We ran r²SCAN on PtLi$_2$Sb (F$\bar{4}$3m) and found that its mean Bader charge (Li) is 0.86 e, its mean Bader charge (Pt) is -1.48 e and its mean Bader charge (Sb) is -0.25 e.
When AlCuPt$_2$ (P4/mmm) is calculated with r²SCAN, the mean Bader charge (Pt) is -1.21 e, the mean Bader charge (Cu) is 0.28 e and the mean Bader charge (Al) is 2.14 e.
We ran r²SCAN on PtNi$_2$Ti$_3$ (P2/m) and found that its mean Bader charge (Ti) is 1.32 e, its mean Bader charge (Ni) is -1.15 e and its mean Bader charge (Pt) is -1.66 e.
We ran r²SCAN+U on BiUTiO6 (P-31c) and found that its mean Bader charge (Bi) is 2.07 e, its mean Bader charge (U) is 2.82 e, its mean Bader charge (Ti) is 2.37 e and its mean Bader charge (O) is -1.21 e.
When Ga$_2$Pd$_3$NiLa$_2$ (P3m1) is calculated with r²SCAN, the mean Bader charge (La) is 1.52 e, the mean Bader charge (Ni) is -0.54 e, the mean Bader charge (Pd) is -0.90 e and the mean Bader charge (Ga) is 0.09 e.
When SrCrMnP2 (I-4m2) is calculated with r²SCAN, the mean Bader charge (Sr) is 1.46 e, the mean Bader charge (Cr) is 0.83 e, the mean Bader charge (Mn) is 0.73 e and the mean Bader charge (P) is -1.51 e.
We ran r²SCAN on Sn$_4$Pd$_3$MgLa$_2$ (P$\bar{4}$m2) and found that its mean Bader charge (La) is 1.56 e, its mean Bader charge (Mg) is 1.52 e, its mean Bader charge (Pd) is -1.04 e and its mean Bader charge (Sn) is -0.38 e.
When PtFr$_2$Se$_2$ (Immm) is calculated with r²SCAN+rVV10, the mean Bader charge (Fr) is 0.77 e, the mean Bader charge (Pt) is -0.15 e and the mean Bader charge (Se) is -0.69 e.
When Bi3SbO7 (C2221) is calculated with r²SCAN, the mean Bader charge (Bi) is 1.99 e, the mean Bader charge (Sb) is 3.07 e and the mean Bader charge (O) is -1.29 e.
We ran r²SCAN+rVV10 on Rb$_3$N$_2$F$_9$ (P321) and found that its mean Bader charge (Rb) is 0.89 e, its mean Bader charge (N) is 0.93 e and its mean Bader charge (F) is -0.50 e.
When InAgLa (P$\bar{6}$m2) is calculated with r²SCAN, the mean Bader charge (La) is 1.42 e, the mean Bader charge (Ag) is -0.79 e and the mean Bader charge (In) is -0.63 e.
We ran r²SCAN on Ga$_5$CoYb (P4/mmm) and found that its mean Bader charge (Yb) is 1.26 e, its mean Bader charge (Co) is -0.58 e and its mean Bader charge (Ga) is -0.14 e.